Computed values

compound  symmetry  case  functional  remark  isotropic ⁵⁷Fe hyperfine coupling a [MHz]  axial ⁵⁷Fe hyperfine coupling b (A∥ = a + 2b) [MHz]
zinc blende SiGe  F4̄3m  Feᵢ, an ordered alloy, charge +1, spin 3/2, about C3v symmetry, nucleus: Fe with 4 Si at 2.45 to 2.50 Å and 6 Ge at 2.77 to 2.85 Å, part of the defect and with the most spin  r2SCAN on HSE06 geometries  transition-metal guests' couplings missed their lab check; the orbital term is left out, and may be large  -9.78  1.82
α-alumina  -  Fe_Al, charge 0, spin 5/2, about C3 symmetry, nucleus: Fe with 6 O at 1.92 to 2.07 Å, part of the defect and with the most spin  HSE06  transition-metal guests' couplings missed their lab check; the orbital term is left out, and may be large  -20.5  -0.10
gallium nitride  -  Fe_Ga, charge -1, spin 2, about Cs symmetry, nucleus: Fe with 4 N at 2.03 to 2.06 Å, part of the defect and with the most spin  HSE06  transition-metal guests' couplings missed their lab check; the orbital term is left out, and may be large  -14.4  5.76
beta-gallium oxide  C2/m  Hᵢ-Fe_Ga associate, charge +1, spin 5/2, on the Ga site with 6 O at a mean 2.00 Å, about Cs symmetry, nucleus: Fe with 6 O at 1.92 to 2.16 Å, part of the defect and with the most spin  HSE06  transition-metal guests' couplings missed their lab check; the orbital term is left out, and may be large  -20.1  -0.14